First-principles data

crystal	symmetry	system	functional	remark	mean distance from N to 3 In neighbours (for the defect's N, 64-site cell, one k-point) [Å]	mean distance from P to 3 P neighbours (for the defect's P, 64-site cell, one k-point) [Å]
zinc-blende InP	F-43m	N on P's site next to P on In's site, charge 0, C3v symmetry	RPBE at r2SCAN's lattice	further local modes may be missing	2.139	2.286